compound & system & method & remark & r‡(N–H) for the reacting atoms [Å] & r‡(O–H) for the reacting atoms [Å] \\
\hline
non-crystalline HfO$_{2}$ with 6.7 surface OH groups per square nanometer & reaction Hf(NMe2)4 → HfC8H24N4(H)* (in which the surface's O-H bond parts, with what it took from the surface in brackets; Hf(NMe2)4 = tetrakis(dimethylamido)hafnium) at a full inhibitor layer of (dimethylamino)dimethyl(3,3,3-trifluoropropyl)silane (bound by SiMe2(C2H4CF3)(NMe2) + H* → SiC5H10F3* + C2H7N; 1.7 per nm²), less one molecule per cell,, slab cell with a surface area of 1.19 nm² & r2SCAN+rVV10 & one patch of a glass that a learned potential made & 1.26 & 1.23 \\